First-principles data

At the GGA-PBE level, WHfO4 (C2/m) shows an atomic volume of 12.9 A^3/atom.